Calculated properties

When V_O containing one H in amorphous In_3Ga_1Zn_2O_x (mean over sites) is calculated with HISS (remark: a learned potential made the glass; not checked against measurements; leaves out levels buried in the valence band, so may be too shallow; some of its traps are shallow in r2SCAN, and may ionise in a larger cell), the filled KS defect level referenced to the conduction-band minimum, charge -1 is -1.06 eV.
We ran HSE on H_O in a-InGaO (In:Ga = 3:1) (mean over 6 sites with 3 In + 1 Ga around the site) (remark: a learned potential made the glass; not checked against measurements; leaves out levels buried in the valence band; some of its traps are shallow in r2SCAN, and may ionise in a larger cell) and found that its filled KS defect level referenced to the conduction-band minimum, charge -1 is -0.51 eV.
We ran HSE on low-density amorphous InGaZnO4 (mass density 5.53 g/cm³) containing an H_i defect (mean over sites) (remark: a learned potential made the glass; not checked against measurements; leaves out levels buried in the valence band, so may be too shallow; some of its traps are shallow in r2SCAN, and may ionise in a larger cell) and found that its filled Kohn-Sham defect level relative to the conduction band minimum (charge -1, as a hydroxyl beside two trapped electrons) is -1.02 eV.
When V_O defect in amorphous In-Ga-Zn oxide, In/Ga/Zn = 10/1/1 (mean over 4 sites with 2 In + 1 Ga around the O site) is calculated with HSE (remark: a learned potential made the glass; probably too shallow; leaves out levels buried in the valence band; some of its traps are shallow in r2SCAN, and may ionise in a larger cell), the filled KS defect level referenced to the conduction-band minimum, charge 0 is -1.10 eV.
We ran HSE on an O vacancy holding one H in amorphous In-Ga-Zn oxide (In:Ga:Zn = 5:1:3) (mean over sites) (remark: a learned potential made the glass; not checked against measurements; leaves out levels buried in the valence band, so may be too shallow; some of its traps are shallow in r2SCAN, and may ionise in a larger cell) and found that its filled KS defect level referenced to the conduction-band minimum, charge -1 is -0.70 eV.
When an O vacancy in amorphous In-Zn oxide (In:Zn = 1:2) (mean over sites) is calculated with HSE (remark: a learned potential made the glass; probably too shallow; leaves out levels buried in the valence band, so may be too shallow; some of its traps are shallow in r2SCAN, and may ionise in a larger cell), the filled KS defect level referenced to the conduction-band minimum, charge 0 is -1.00 eV.
We ran HSE on V_O containing one H in amorphous In_2Ga_3Zn_1O_x (mean over 4 sites with 2 In + 2 Ga around the site) (remark: a learned potential made the glass; not checked against measurements; leaves out levels buried in the valence band; some of its traps are shallow in r2SCAN, and may ionise in a larger cell) and found that its filled KS defect level referenced to the conduction-band minimum, charge -1 is -0.93 eV.
We ran r²SCAN on H_i in a-In-Ga-Zn-O (In:Ga:Zn = 2:1:2) (mean over sites) (remark: a learned potential made the glass; not checked against measurements; leaves out levels buried in the valence band, so may be too shallow; some of its traps are shallow in r2SCAN, and may ionise in a larger cell) and found that its filled Kohn-Sham defect level relative to the conduction band minimum (charge -1, as a hydroxyl beside two trapped electrons) is -0.16 eV.
We ran DD-PBE0 on H_i in a-In-Ga-Zn-O (In:Ga:Zn = 1:3:6) (mean over sites) (remark: a learned potential made the glass; not checked against measurements; leaves out levels buried in the valence band, so may be too shallow; some of its traps are shallow in r2SCAN, and may ionise in a larger cell) and found that its filled Kohn-Sham defect level relative to the conduction band minimum (charge -1, as a hydroxyl beside two trapped electrons) is -2.01 eV.
We ran DD-PBE0 on an O vacancy in amorphous In-Ga-Zn oxide (In:Ga:Zn = 4:2:3) (mean over sites) (remark: a learned potential made the glass; may be too deep; leaves out levels buried in the valence band, so may be too shallow; some of its traps are shallow in r2SCAN, and may ionise in a larger cell) and found that its filled KS defect level referenced to the conduction-band minimum, charge 0 is -1.84 eV.
We ran HSE on V_O containing one H in amorphous In_3Ga_2Zn_1O_x (mean over sites) (remark: a learned potential made the glass; not checked against measurements; leaves out levels buried in the valence band, so may be too shallow; some of its traps are shallow in r2SCAN, and may ionise in a larger cell) and found that its filled KS defect level referenced to the conduction-band minimum, charge -1 is -0.75 eV.
When H_i in a-In-Ga-Zn-O (In:Ga:Zn = 2:2:1) (mean over sites) is calculated with r²SCAN (remark: a learned potential made the glass; not checked against measurements; leaves out levels buried in the valence band, so may be too shallow; some of its traps are shallow in r2SCAN, and may ionise in a larger cell), the filled Kohn-Sham defect level relative to the conduction band minimum (charge -1, as a hydroxyl beside two trapped electrons) is -0.39 eV.
We ran HSE on oxygen vacancy in amorphous gallium–zinc oxide (Ga:Zn atomic ratio 1:1) (mean over 3 sites with 3 Ga around the O site) (remark: a learned potential made the glass; probably too shallow; leaves out levels buried in the valence band) and found that its filled KS defect level referenced to the conduction-band minimum, charge 0 is -2.32 eV.